A C atom (bonded to 3 H and Si; one of 3 alike) of intact adsorbed SiHMe3 on bare C54-phase TiSi2(001) (surface coverage 0.64 nm⁻²) was studied in r2SCAN ΔSCF on r2SCAN+rVV10 geometries (remark: not checked against measurements; the thin slab distorts; the surface is metastable, as it has a lower form; at best metastable, as a reacted form is lower), where its initial-state part of the C 1s shift (relative to C bonded to 3 H and Si in gaseous SiHMe3, after adding the adsorbate-free surface's work function) equals 0.62 eV.
the CH2CH* fragmentation step giving CH2* + CH* on an Ni(111) slab was studied in harmonic transition-state theory on RPBE//rev-vdW-DF2, where its log10 k_fwd (s⁻¹) at 200 °C equals 4.2, its log10 k_fwd (s⁻¹) at 300 °C equals 5.8, its log10 k_fwd (s⁻¹) at 400 °C equals 6.8 and its log10 of the reverse rate constant in s⁻¹ at 300 °C, per site at unit coverages equals 6.0.
Within HSE06 on r2SCAN+rVV10 geometries, a free-standing (100) slab of monoclinic (P21/c) ZrO2 with 3 cation layers (adsorbate-free) (remark: not checked against measurements; the k-mesh can miss a band edge) is found to have an ionisation potential referenced to the higher of the two faces' vacuum levels of 7.65 eV, an ionization energy of the surface with the lower vacuum level of 6.41 eV, an electron affinity of the surface with the higher vacuum level of 3.39 eV, an electron affinity relative to the lower of the film's two vacuum levels of 2.15 eV and a calculated bandgap energy (counting any surface states) of 4.27 eV.
CaCu5 (space group P6/mmm, no. 191) (J ⟂ [0001] within the (11-20) surface plane, single crystal, Fuchs-Sondheimer-type diffuse surfaces with p = 0) was studied in r2SCAN + a Boltzmann size-effect model (remark: not checked against measurements; its bulk resistivity comes from a calculation that missed its lab check), where its 295 K resistivity of a square nanowire, 5 nm × 5 nm cross-section equals 31.0 μΩ-cm, its 295 K resistivity of a square nanowire, 10 nm × 10 nm cross-section equals 19.4 μΩ-cm and its 295 K resistivity of a square nanowire, 20 nm × 20 nm cross-section equals 13.2 μΩ-cm.
the breaking of the Si-Ge bond in a cluster model of SiGe, SiH2(GeH3)-GeH3, on reaction with NH2O⁻ in the aqueous phase (1 M etchant, 3 more waters treated explicitly, associative channel) was studied in ωB97M-V/C-PCM//B3LYP-D4 (remark: this method missed its lab check; ωB97M-V's barriers for Ge and SiGe are far above those from measured etch rates), where its ΔG‡(25 °C, largest rise from reactants or any earlier minimum) equals 53.3 kJ mol⁻¹ and its log10 k (Eyring, per bond, k in s⁻¹, 25 °C, 1 M etchant) equals 3.4.
Within r2SCAN ΔSCF on r2SCAN+rVV10 geometries, a Cl atom (bonded to Si and Co of the surface) of reacted SiMe2Cl2 (split into C2H6ClSi (on Co) and Cl (on Co and Si)) on CoSi2(111) (bare, Si-Co-Si termination) (surface coverage 0.91 nm⁻²) (remark: its lab check passed, but had no case like this; other products may be lower) is found to have a BE(Cl 2p3/2) relative to the Fermi edge with single-line experimental calibration of 198.81 eV.
Within scalar-relativistic CCSD(T), an isolated pair of neutral Na and I atoms (lowest electronic state found, head-on collision, by centre-of-mass energy) (remark: not checked against measurements) is found to have a closest-approach distance at 1000 eV of 0.521 Å and a closest-approach distance at 3000 eV of 0.3482 Å.
Within optB88-vdW//r2SCAN+rVV10, the reaction MoO2Br2 → MoO2Br* + Br* at a full inhibitor layer of acetylacetone (enol) (bound by Hacac + OH* → C5H7O2* + H2O; 3.6 per nm²), less one molecule per cell, on amorphous Al2O3 surface with an OH density of 7.2 nm⁻² (surface cell area 1.11 nm²) (remark: not checked against measurements; a product has no bond to the surface, and might desorb; one patch of a glass that a learned potential made; the slab has a lower form) is found to have a reaction energy from the separated reactants to the adsorbed products of -1.27 eV.
the gas-phase dissociative ionization e⁻ + GaMe(PH3) → Ga(PH3) + CH3⁺ + 2 e⁻ was studied in ωB97M-V//ωB97X-D3(BJ) (remark: not checked against measurements), where its thermodynamic threshold (T = 0 K) equals 12.36 eV.
Within r2SCAN-D4/SMD//B3LYP-D4, the breaking of the Si-Ge bond in a cluster model of SiGe, SiH2(OH)-Ge(GeH3)3, on reaction with OH⁻ in the aqueous phase (1 M etchant, 3 more waters treated explicitly, associative channel) (remark: this method missed its lab check) is found to have a product-complex free energy at 25 °C, referenced to the free reactants of -76.5 kJ mol⁻¹.
Within RPBE//rev-vdW-DF2, the elementary step SiCH3* + * → CH3* + Si* on Ir(111) (remark: not checked against measurements) is found to have a surface reaction energy ΔE, each adsorbate in its own cell of 1.02 eV.
RuCp2 adsorbed on Ru/Si-terminated CsCl-type RuSi(110) was studied in optB88-vdW//rev-vdW-DF2 (remark: the same calculation in rev-vdW-DF2 missed its lab check on binding energies), where its ΔG of adsorption at 200 °C and a pressure of 10 Pa, harmonic adsorbate model equals 0.56 eV, its ΔG of adsorption at 300 °C and a pressure of 10 Pa, harmonic adsorbate model equals 0.80 eV and its ΔG of adsorption at 400 °C and a pressure of 10 Pa, harmonic adsorbate model equals 1.04 eV.